Computed values

r2SCAN+rVV10 gives a neutral Pt vacancy (site 1 of 2) in Ta2TiPt2Se10 in P1 (30-atom cell) a DOS within ~0.4 eV of EF of 0.288 states/eV per atom.

When undoped BeO (P63mc) is measured, the band gap is 10.6 eV. HSE12 predicts that the neutral beryllium vacancy in cubic BeO in #223 (48-atom supercell) has a theoretical maximum gap around the Fermi energy of 4.746 eV, a theoretical ε(lowest unoccupied) − ε(highest occupied) of 2.087 eV, a total magnetic moment per cell of 2 μ_B and a largest atomic spin magnetic moment of 0.406 μ_B.

PBEsol gives monoclinic BaCuSn(010) in #12 (slab thickness = 4.4 Å) a surface energy σ of 0.8 J m⁻².

rVV10 gives monoclinic Al3GaSn4Te4 in #6 an average distance from Ga to its 4 nearest neighbors of 2.782 Å and an average distance from Al to its 4 nearest neighbors of 2.747 Å.

HSE06 predicts that monoclinic W3As5Br in #8 (far configuration) has a DOS within ~0.4 eV of EF of 0.366 states/eV per atom.

r2SCAN+SOC predicts that IrRh in Pmmn (remark: doubtful) has a mean carrier speed at the Fermi energy of 4.482 10⁵ m/s.

PBEsol gives hexagonal Fe3Si(0001) in #194 (slab thickness = 8.1 Å) a surface energy σ of 2.2 J m⁻².

MS0 predicts that orthorhombic Ti2Au2AlGa3 in #69 has a DOS within ~0.4 eV of EF of 0.458 states/eV per atom.